Calculated properties

DD-PBE0 on HSE06 geometries run on rutile TiO2 (space group P42/mnm), Mo on Ti's site, charge 0, spin 1, about C2h symmetry finished: net spin on all the Mo atoms = 1.42 electrons, net spin on all the O atoms = 0.27 electrons, net spin on all the Ti atoms = 0.31 electrons